Calculated properties

| Compound | Case | Theory | Remark | Result |
|---|---|---|---|---|
| gas-phase dissociative ionization e⁻ + GaMe2(CH2Ph) → GaMe2 + CH2Ph⁺ + 2 e⁻ | - | B2GP-PLYP-D3(BJ)//ωB97X-D3(BJ) | not checked against measurements | thermochemical reaction threshold ΔE(0 K) 9.90 eV |
| Mo(110) (clean surface) | S atom (in C4H9S; bonded to C, and to 3 Mo of the surface) of reacted BuSH (split into C4H9S (on Mo) and H (on Mo)), θ = 0.89 nm⁻² | PBEsol ΔSCF on r2SCAN+rVV10 geometries | its lab check passed, but had no case like this; other products may be lower | sulfur 2p3/2 electron binding energy below the Fermi level after calibration against a single experimental peak 162.82 eV |
| amorphous phase of In-Ga-Zn-O with 1:4:1 cation stoichiometry | O atom (neighbours Ga at 1.88 Å (which has 4 O), Ga at 2.00 Å (5 O), Ga at 2.14 Å (6 O); 2.95 Å from the defect) at an O vacancy (charge +1; the missing O was bonded to 1 In and 1 Ga; nearest metals Ga at 1.9 Å, In at 1.9 Å, Ga at 2.7 Å, Zn at 3.0 Å and Ga at 3.6 Å) | DFT (r2SCAN) | a learned potential made the glass; this form is never the stable one in HSE06 | s-projected atomic spin population (PAW sphere) 0.003 electrons; p component of the local spin magnetization in the PAW sphere 0.044 electrons |
| wz-Al₀.₆₇Sc₀.₃₃N with Ge and compensating vacancies on 18.8% and 6.25% of the cation lattice sites, respectively | cell and ions relaxed to zero stress, one Al₂₀Sc₁₆Ge₉N₄₈ SQS cell, single ferroelectric domain | r2SCAN+rVV10 | - | clamped-ion piezoelectric constant e33 -0.46 C/m²; ion-relaxation contribution to e33 2.96 C/m²; frozen-ion elastic constant C33 371 GPa |